[PBEsol] V3Ga3N8 (space group #174), (0001) biaxial strain, ε = +1%: lattice strain perpendicular to the (0001) planes = -0.694 %
[PBEsol] SnSi4Ge5 (space group #160), (0001) biaxial strain, ε = +2%: lattice strain perpendicular to the (0001) planes = -0.832 %
[PBE] Fe3Li2TeO8 (space group #186), (0001) biaxial strain, ε = +0.75%: lattice strain perpendicular to the (0001) planes = -0.481 %
[PBE] GeSi3C (space group #160), (0001) biaxial strain, ε = +3.6%: lattice strain perpendicular to the (0001) planes = -1.261 %
[rev-vdW-DF2] Ge2Ga2Te5 (space group #164), (0001) biaxial strain, ε = +1.2%: lattice strain perpendicular to the (0001) planes = -1.657 %
[rev-vdW-DF2] WMoTe4 (space group P-6m2), -2.25% biaxial strain in the (0001) plane: lattice strain perpendicular to the (0001) planes = 1.163 %
[PBE+D3(BJ)] ReMo2WSe8 (space group #187), (0001) biaxial strain, ε = +2%: lattice strain perpendicular to the (0001) planes = -0.970 %
[PBEsol] titanium(III) oxyfluoride (space group #166), (0001) biaxial strain, ε = +1%: lattice strain perpendicular to the (0001) planes = -1.414 %
[PBE] AlB2-type zirconium boride (space group #191), (0001) biaxial strain, ε = -3.6%: lattice strain perpendicular to the (0001) planes = 2.114 %
[r2SCAN] Co4GeSi3 (space group #146), (0001) biaxial strain, ε = -0.5%: lattice strain perpendicular to the (0001) planes = 0.392 %
[PBEsol] ScInO3 (space group #194), (0001) biaxial strain, ε = +0.75%: lattice strain perpendicular to the (0001) planes = -0.564 %
[PBEsol] HfZrNbN3 (space group P-3m1), -1.5% biaxial strain in the (0001) plane: lattice strain perpendicular to the (0001) planes = 1.492 %
[PBEsol] Mg2Ag2CO (space group #160), (0001) biaxial strain, ε = +0.8%: lattice strain perpendicular to the (0001) planes = -0.721 %
[PBE+D3(BJ)] MoTeSe (space group #160), (0001) biaxial strain, ε = +1%: lattice strain perpendicular to the (0001) planes = -0.637 %
[PBE] CuPt-ordered InGaP2 (space group R3m), -0.75% biaxial strain in the (0001) plane: lattice strain perpendicular to the (0001) planes = 0.370 %
[LDA] Fe5MnSe6 (space group #164), (0001) biaxial strain, ε = -1.2%: lattice strain perpendicular to the (0001) planes = 1.074 %
[PBEsol] MoP (space group P-6m2), +2.4% biaxial strain in the (0001) plane: lattice strain perpendicular to the (0001) planes = -1.448 %
[PBE+D3(BJ)] Ga4SeS3 (space group #156), (0001) biaxial strain, ε = +2.4%: lattice strain perpendicular to the (0001) planes = -1.370 %
[PBE] SnSiC2 (space group #156), (0001) biaxial strain, ε = -1.2%: lattice strain perpendicular to the (0001) planes = 0.371 %
[r2SCAN] SnGeSi2O8 (space group #143), (0001) biaxial strain, ε = +1.6%: lattice strain perpendicular to the (0001) planes = -0.488 %
[PBE] Fe3GaO6 (space group R3), +0.5% biaxial strain in the (0001) plane: lattice strain perpendicular to the (0001) planes = -0.434 %
[PBEsol] ZrHfN2 (space group #187), (0001) biaxial strain, ε = -2.4%: lattice strain perpendicular to the (0001) planes = 1.343 %
[PBE] rhombohedral Sb (space group R-3m), +1% biaxial strain in the (0001) plane: lattice strain perpendicular to the (0001) planes = -1.111 %
[PBE] wurtzite magnesium telluride (space group #186), (0001) biaxial strain, ε = -0.5%: lattice strain perpendicular to the (0001) planes = 0.415 %